bare α-quartz SiO2(0001), closed by siloxane bridges, reaction BCl3 → BCl2* + Cl* (dissociative adsorption), 1.44 nm² cell by r2SCAN+rVV10 (remark: so low a frequency is only rough) -> lower limit of the transition-state imaginary vibrational frequency 72 cm⁻¹